DFT results

| Compound | Space group | System | Theory | Result |
|---|---|---|---|---|
| VCrSe2 | P-4m2, tetragonal | - | rVV10 | mean density of states in a window of roughly ±0.4 eV centred on EF 0.288 states/eV per atom; maximum phonon frequency at Γ (simulation cell) 358.5 cm⁻¹ |
| Ta4Nb3 | P6/mmm, hexagonal | - | AM05 | mean density of states in a window of roughly ±0.4 eV centred on EF 0.988 states/eV per atom |
| Ta2Fe2MoNi | C2/m, monoclinic | - | DFT-PBEsol | mean density of states in a window of roughly ±0.4 eV centred on EF 1.025 states/eV per atom; degree of spin polarisation around EF 3.12 %; modulus of rigidity (Hill average) 109.9 GPa; VRH-averaged elastic modulus E 288.2 GPa; maximum phonon frequency at Γ (simulation cell) 352.3 cm⁻¹; highest spin moment of any atom 0.541 Bohr magnetons |
| FePtNi10 | C2/m, monoclinic | -2.4% axial strain along [010] at fixed cross-section | r2SCAN+rVV10 | mean density of states in a window of roughly ±0.4 eV centred on EF 0.935 states/eV per atom; degree of spin polarisation around EF -69.60 %; highest spin moment of any atom 3.222 Bohr magnetons |
| PdAuZn10 | C2/m | - | DFT-PBEsol | mean density of states in a window of roughly ±0.4 eV centred on EF 0.225 states/eV per atom |
| Y3Zr3Sb2As4 | P-1, triclinic | - | hybrid DFT (HSE06) | mean density of states in a window of roughly ±0.4 eV centred on EF 0.369 states/eV per atom; mixing enthalpy with respect to R-3m YZrSb2 and R-3m YZrAs2 24.61 meV per atom |
| Nb3WO8 | Pm-3m | +0.8% uniaxial strain along [111] | DFT-PBEsol | mean density of states in a window of roughly ±0.4 eV centred on EF 1.041 states/eV per atom; strain energy 0.194 meV per atom; longitudinal stress in uniaxial tension (+) or compression (−) 1.009 GPa |
| In3AsSeS | C2, monoclinic | - | r2SCAN-L | mean density of states in a window of roughly ±0.4 eV centred on EF 0.281 states/eV per atom |